First-principles data

tetragonal sodium thioantimonate, (100)-oriented surface
functional: DFT (r2SCAN)
E_surf: 0.28 J/m²

CuFe2GeC2O4F12 [C2/c], (100) surface
functional: r2SCAN+U+rVV10
E_surf: 0.52 J/m²

KCuHfS₃ [Cmcm], (001)-oriented surface
functional: DFT (r2SCAN)
E_surf: 0.53 J/m²

Hg₂AuInTe₄ [I-42m], (102)-oriented surface
functional: r2SCAN+rVV10
E_surf: 0.30 J/m²

Sr₂CoPd₂Si [C2/m], (001)-oriented surface
functional: DFT (r2SCAN)
E_surf: 0.55 J/m²

ZrTa4Mn5 [R-3m], (11-20) surface, no spin
functional: DFT (r2SCAN)
E_surf: 3.10 J/m²

Mg₃MoN₄ [Pmn2₁], (010)-oriented surface
functional: DFT (r2SCAN)
E_surf: 1.22 J/m²

Fe₇B₃ [P6₃mc], (10-11)-oriented surface
functional: DFT (PBEsol)
E_surf: 3.03 J/m²